{"compound": "orthorhombic O₄SnZr", "space_group": "Cmmm, #65", "method": "DFT (PBEsol)", "mean electronic relative permittivity": 4.768, "long-wavelength refractive index (mean over directions)": 2.183}
{"compound": "orthorhombic AuI₃Rb₄", "space_group": "Cmmm, #65", "system": "P = 4 GPa", "method": "DFT (r2SCAN)", "mean electronic relative permittivity": 3.238, "long-wavelength refractive index (mean over directions)": 1.800}